DFT results

[DFT (r2SCAN)] SrIrAl5 [P4/mmm]: Vzz at the Sr nucleus = 0.90 ×10²¹ V/m², Sr quadrupolar asymmetry parameter ηQ = 0.00, unsigned quadrupole coupling constant (QCC) of Sr = 6.62 MHz, highest pure quadrupole resonance frequency of strontium = 1.10 MHz
[r2SCAN+rVV10] PbTe [P63/mmc]: Vzz at the Pb nucleus = -3.92 ×10²¹ V/m², Pb quadrupolar asymmetry parameter ηQ = 0.00, Vzz at the Te nucleus = 6.85 ×10²¹ V/m², Te quadrupolar asymmetry parameter ηQ = 0.00
[r2SCAN+rVV10] C13H10ClNO3S [P-1, #2]: Vzz at the N nucleus = -8.92 ×10²¹ V/m², N quadrupolar asymmetry parameter ηQ = 0.38, unsigned quadrupole coupling constant (QCC) of N = 4.41 MHz, highest pure quadrupole resonance frequency of nitrogen = 3.72 MHz, Vzz at the S nucleus = 6.10 ×10²¹ V/m², S quadrupolar asymmetry parameter ηQ = 0.24
[r2SCAN+U] 2H-cuprous ferrite [P6_3/mmc, #194]: Vzz at the Cu nucleus = -8.28 ×10²¹ V/m², Cu quadrupolar asymmetry parameter ηQ = 0.01, unsigned quadrupole coupling constant (QCC) of Cu = 44.0 MHz, highest pure quadrupole resonance frequency of copper = 22.0 MHz, Vzz at the Fe nucleus = 3.19 ×10²¹ V/m², Fe quadrupolar asymmetry parameter ηQ = 0.03
[r2SCAN+U] Eu2Mn(BO3)2 [C2/m, #12]: Vzz at the Eu nucleus = 9.08 ×10²¹ V/m², Eu quadrupolar asymmetry parameter ηQ = 0.12, unsigned quadrupole coupling constant (QCC) of Eu = 198 MHz, highest pure quadrupole resonance frequency of europium = 59.3 MHz, Vzz at the Mn nucleus = -3.04 ×10²¹ V/m², Mn quadrupolar asymmetry parameter ηQ = 0.89
[DFT (r2SCAN)] ScPtAu2 [I4/mmm]: Vzz at the Sc nucleus = 0.60 ×10²¹ V/m², Sc quadrupolar asymmetry parameter ηQ = 0.00, unsigned quadrupole coupling constant (QCC) of Sc = 3.20 MHz, highest pure quadrupole resonance frequency of scandium = 0.686 MHz
[r2SCAN+rVV10] AgMg2GaSe4 [I-42m, #121]: Vzz at the Ga nucleus = -0.46 ×10²¹ V/m², Ga quadrupolar asymmetry parameter ηQ = 0.00, unsigned quadrupole coupling constant (QCC) of Ga = 1.92 MHz, highest pure quadrupole resonance frequency of gallium = 0.959 MHz, Vzz at the Se nucleus = 17.2 ×10²¹ V/m², Se quadrupolar asymmetry parameter ηQ = 0.07
[DFT (r2SCAN)] Ti4C2AsTe [P-6m2, #187]: Vzz at the Te nucleus = 1.97 ×10²¹ V/m², Te quadrupolar asymmetry parameter ηQ = 0.00
[r2SCAN+rVV10] CeTbSe2S [Cmcm]: Vzz at the Se nucleus = -3.50 ×10²¹ V/m², Se quadrupolar asymmetry parameter ηQ = 0.05, Vzz at the S nucleus = -1.45 ×10²¹ V/m², S quadrupolar asymmetry parameter ηQ = 0.83, unsigned quadrupole coupling constant (QCC) of S = 2.44 MHz, highest pure quadrupole resonance frequency of sulfur = 1.35 MHz
[DFT (r2SCAN)] strontium zinc oxide (SrZnO2) [I-42d, #122]: Vzz at the Sr nucleus = 10.3 ×10²¹ V/m², Sr quadrupolar asymmetry parameter ηQ = 0.00, unsigned quadrupole coupling constant (QCC) of Sr = 76.1 MHz, highest pure quadrupole resonance frequency of strontium = 12.7 MHz, Vzz at the Zn nucleus = 6.65 ×10²¹ V/m², Zn quadrupolar asymmetry parameter ηQ = 0.00
[r2SCAN+U] SrCaV2O6 [Pmc2_1, #26]: Vzz at the Sr nucleus = -3.80 ×10²¹ V/m², Sr quadrupolar asymmetry parameter ηQ = 0.31, unsigned quadrupole coupling constant (QCC) of Sr = 28.0 MHz, highest pure quadrupole resonance frequency of strontium = 4.64 MHz, Vzz at the Ca nucleus = -1.60 ×10²¹ V/m², Ca quadrupolar asymmetry parameter ηQ = 0.41
[DFT (r2SCAN)] Nb6CoAl [Pm-3]: Vzz at the Nb nucleus = 13.7 ×10²¹ V/m², Nb quadrupolar asymmetry parameter ηQ = 0.23, unsigned quadrupole coupling constant (QCC) of Nb = 106 MHz, highest pure quadrupole resonance frequency of niobium = 17.5 MHz, Vzz at the Co nucleus = 0.00 ×10²¹ V/m², Vzz at the Al nucleus = 0.00 ×10²¹ V/m²
[r2SCAN+rVV10] Nb3SIBr3Cl3 [P3m1]: Vzz at the Br nucleus = 17.7 ×10²¹ V/m², Br quadrupolar asymmetry parameter ηQ = 0.93, unsigned quadrupole coupling constant (QCC) of Br = 132 MHz, highest pure quadrupole resonance frequency of bromine = 75.0 MHz, Vzz at the Cl nucleus = -5.66 ×10²¹ V/m², Cl quadrupolar asymmetry parameter ηQ = 0.24
[DFT (r2SCAN)] ScTl [P4/mmm, #123]: Vzz at the Sc nucleus = 1.31 ×10²¹ V/m², Sc quadrupolar asymmetry parameter ηQ = 0.00, unsigned quadrupole coupling constant (QCC) of Sc = 6.97 MHz, highest pure quadrupole resonance frequency of scandium = 1.49 MHz, Vzz at the Tl nucleus = -35.0 ×10²¹ V/m², Tl quadrupolar asymmetry parameter ηQ = 0.00
[DFT (r2SCAN)] ScIrB4 [Pbam, #55]: Vzz at the Sc nucleus = -0.45 ×10²¹ V/m², Sc quadrupolar asymmetry parameter ηQ = 0.31, unsigned quadrupole coupling constant (QCC) of Sc = 2.39 MHz, highest pure quadrupole resonance frequency of scandium = 0.507 MHz
[r2SCAN+rVV10] K2BePo2 [Ibam]: Vzz at the K nucleus = 0.84 ×10²¹ V/m², K quadrupolar asymmetry parameter ηQ = 0.99, unsigned quadrupole coupling constant (QCC) of K = 1.22 MHz, highest pure quadrupole resonance frequency of potassium = 0.703 MHz, Vzz at the Be nucleus = -0.025 ×10²¹ V/m², Be quadrupolar asymmetry parameter ηQ = 0.82